BaAuGa2 in R-3m was studied in r2SCAN, where its Au-site V$_{zz}$ equals 20.2 ×10²¹ V/m² and its EFG asymmetry parameter η at the Au site equals 0.00.

Zn3MnS4 in P-43m was studied in r²SCAN + SOC, where its orbital magnetic moment of manganese with spins along the a axis equals 0.005 μB and its Mn orbital moment for magnetization along the b axis equals 0.005 μB.

BaCa$_{2}$Y in P4/mmm, tetragonal was studied in r2SCAN, where its D(E$_{F}$) equals 0.77 per eV per atom and its unrenormalized Sommerfeld coefficient γ$_{0}$ equals 7.28 mJ/(mol K²).

AuHgI$_{6}$Rb$_{2}$ in C2/m, monoclinic was studied in r²SCAN+rVV10, where its Hg-site V$_{zz}$ equals -46.5 ×10²¹ V/m² and its EFG asymmetry parameter η at the Hg site equals 0.17.

Within HSE06, KPa$_{3}$Rb$_{2}$S$_{8}$ in R3m, rhombohedral is found to have a maximum magnitude of the atomic-sphere moment μ(Pa) of 0.90 μB.

Within r²SCAN + SOC, F$_{4}$KMn in P2$_{1}$/c, monoclinic is found to have a magnetic anisotropy energy density of 0.017 MJ/m³ and a magnetic anisotropy energy (MAE) of 0.0089 meV per magnetic atom.

Within r2SCAN, MgNa$_{2}$O$_{8}$P$_{2}$Sr in C2/c, monoclinic (at 300 K) is found to have a Γ$_{4ph}$ as a percentage of Γ$_{total}$ for heat-carrying phonons of 19.

Within r²SCAN+rVV10 shifted to the HSE06 gap, Rb$_{2}$RhS$_{2}$ in Immm, orthorhombic is found to have a calculated optical absorption onset relative to E$_{g}$ of 0.07 eV.

Within r2SCAN, Y4GaSn in C2/c is found to have a magnetic Curie temperature of 119 K, a molecular-field ordering temperature of 229 K and a paramagnetic Curie–Weiss temperature of 227 K.

Bi$_{4}$Se$_{7}$Si in P$\bar{3}$m1, trigonal was studied in HSE06 + SOC, where its ratio of c-axis electrical conductivity to relaxation time at 300 K without doping equals 0.0045 ×10¹⁸ per Ω m s, its ratio of c-axis electrical conductivity to relaxation time at 600 K without doping equals 0.12 ×10¹⁸ per Ω m s and its ratio of c-axis electrical conductivity to relaxation time at 900 K without doping equals 0.33 ×10¹⁸ per Ω m s.

AlLa$_{5}$Ni$_{2}$ in I4/mcm, tetragonal was studied in r2SCAN, where its P(E$_{F}$) equals -17 %.

Within r²SCAN with HSE06 band edges, an oxygen vacancy defect (Vac$_\text{O}$) in zircon-type CaCrO$_{4}$ (in the growth that favours it most) (remark: further charges may be stable) is found to have a formation energy in the +2 charge state with the Fermi level at the valence band maximum of -2.37 eV and a formation energy in the +1 charge state with the Fermi level at the valence band maximum of -0.54 eV.

FeNiZr in Imma, orthorhombic was studied in r²SCAN + SOC, where its orbital contribution to the Zr magnetic moment with spins oriented along [0 1 −0.28] equals -0.005 μB, its orbital contribution to the Fe magnetic moment with spins oriented along [0 1 −0.28] equals 0.051 μB, its orbital contribution to the Ni magnetic moment with spins oriented along [0 1 −0.28] equals 0.035 μB, its orbital contribution to the Zr magnetic moment with spins oriented along [0 0.56 1] equals -0.005 μB, its orbital contribution to the Fe magnetic moment with spins oriented along [0 0.56 1] equals 0.053 μB and its orbital contribution to the Ni magnetic moment with spins oriented along [0 0.56 1] equals 0.037 μB.

Within r2SCAN, Al$_{3}$AuHf$_{3}$Pd$_{2}$ in P$\bar{6}$2m, hexagonal is found to have an Au-site V$_{zz}$ of -10.1 ×10²¹ V/m², an EFG asymmetry parameter η at the Au site of 0.00, a magnitude of e²qQ/h at the Au site of 134 MHz and a highest NQR transition frequency for Au of 66.9 MHz.

Within r²SCAN+rVV10 with HSE06 band edges, R-3m Bi2Te2Se(0001) on Pnma SrTa2O6(101) (remark: this method missed its lab check) is found to have a CBO (film relative to the substrate) of -3.07 eV.

Ba2CaPdO6 in Fm-3m was studied in HSE06, where its maximum magnitude of the atomic-sphere moment μ(Pd) equals 0.49 μB and its maximum magnitude of the atomic-sphere moment μ(O) equals 0.30 μB.